formula  symmetry  system  theory  remark  result
monoclinic Mn3Ga2Al2  C2/m, No. 12  (100) face, 4.0 Å thick film  HISS  -  total magnetic moment per atom 1.8 μB/atom
tetragonal SrFeB  P4/nmm, No. 129  -  DFT-PBEsol  -  lattice parameter along the a axis 3.693 Å; c 8.652 Å
YPdGa2Al4  P4/mmm  neutral Ga interstitial, 32-atom cell, from the pure elements  optB88-vdW  doubtful: it includes the strain energy of another functional's geometry  formation enthalpy 2.4 eV
V6Mo2Mn  C2/m  (010) surface, 6.4 Å film  r²SCAN+rVV10  -  average DOS within approximately ±0.2 eV of the Fermi level 1.124 states/eV per atom
orthorhombic Ca2NiCuSn4  Amm2, No. 38  (010) face, 8.7 Å thick film  DFT (LDA)  doubtful: it includes the strain energy of another functional's geometry  surface energy 0.8 J m⁻²
La6Ni4N6SbP3  Amm2  -  PBEsol+DMFT  -  largest long-lived d-shell local moment in the paramagnetic state 0.000 Bohr magnetons; maximum instantaneous local moment of a d shell 0.759 Bohr magnetons; m*/m_band 1.021
RhAl2  P-62m  (10-10) surface, 18.4 Å film  DFT-r2SCAN  -  surface energy 1.9 J m⁻²
ScSeS  P21  (100) surface, 11.0 Å film  WC  doubtful: it includes the strain energy of another functional's geometry  surface energy 0.7 J m⁻²
tetragonal Co4Ni5  I4/mmm, No. 139  (001) face, 6.9 Å thick film  DFT-HSE06  doubtful: the run may have ended in a false, metastable or unconverged electronic or spin state  total magnetic moment per atom 1.4 μB/atom
BaGeP2  I-42d  -  DFT (LDA)  -  calculated E_gap 0.4 eV
xenotime-type holmium arsenate  -  (110) face, 7.5 Å thick film  DFT-HSE06  -  total magnetic moment per atom 0.7 μB/atom
tetragonal BaCrS2  P4/nmm, No. 129  (100) face, 11.4 Å thick film  DFT-HSE06  -  VBM depth below vacuum 3.8 eV
tetragonal MnFe8  I4/mmm, No. 139  -  DFT-PBEsol  -  average DOS within approximately ±0.2 eV of the Fermi level 1.027 states/eV per atom; DOS spin polarization near EF 45.45 %; Hill-averaged shear modulus GH 110.5 GPa; aggregate Young's modulus Y (VRH) 285.7 GPa; elastic constant C11 324.6 GPa; elastic constant C12 186.2 GPa
tetragonal Y5InSe4  I4/m, No. 87  (100) face, 9.2 Å thick film  PET-OMat-S (machine-learned potential)  -  surface energy 0.6 J m⁻²
tetragonal Au5Cu4Ge  P4/mmm, No. 123  -  DFT-PBEsol  -  cell volume per atom 15 Å^3/atom
triclinic Fe10O11  P-1, No. 2  Co substitutional on Fe (Co_Fe) (site 3 of 5), 1 in every 20 substituted  DFT-r2SCAN  not the ground state  lattice parameter along the a axis 5.146 Å; lattice constant b 6.657 Å; c 6.724 Å; ⟨dNN⟩ (dopant site, 6-fold coordination) 2.147 Å; per-atom volume change ΔV/V0 -0.205 %
tetragonal PtTe  P42/mmc, No. 131  (101) face, 13.6 Å thick film  DFT-r2SCAN  -  surface energy 0.6 J m⁻²
PdPtSi2  Pmn21  -  AM05  -  calculated E_gap 0.0 eV
hexagonal MgFe6Ge6  P6/mmm, No. 191  (10-11) face, 7.5 Å thick film  DFT-PBEsol  -  surface energy 1.7 J m⁻²
trigonal CsNaPH  P3m1, No. 156  Ge substitutional on P (Ge_P), 16.7% Ge substitution  PBEsol+D3  -  total magnetization of the cell 1 Bohr magnetons; maximum atom-resolved spin moment 0.141 Bohr magnetons
monoclinic Sr2BaCd3Pb2Te8  C2/m, No. 12  -  DFT-r2SCAN  -  hole eff. mass (directional harmonic avg.) 0.446 mₑ
iridium (Ir)  -  (311) face, 3.5 Å thick film  MEAM (force field)  -  surface energy 3.0 J m⁻²
rhombohedral Sc4PtNi2Au  R-3m, No. 166  (11-20) face, 4.6 Å thick film  DFT-PBEsol  -  surface energy 1.3 J m⁻²
hexagonal NbFeB4  P6/mmm, No. 191  Ru substitutional on Fe (Ru_Fe), 1 in every 4 substituted  DFT (LDA)  doubtful: it includes the strain energy of another functional's geometry  substitutional energy 1.2 eV